DFT results

LDA+SOC gives HfZrSe2Te2 in P-3m1 (+1% biaxial strain in the (0001) plane) a density of states N(E) averaged over approximately E$_F$ ± 0.4 eV of 0.302 states/eV per atom.

r²SCAN+SOC predicts that HfTi$_3$SiC$_2$ in #63 has a density of states N(E) averaged over approximately E$_F$ ± 0.4 eV of 0.434 states/eV per atom.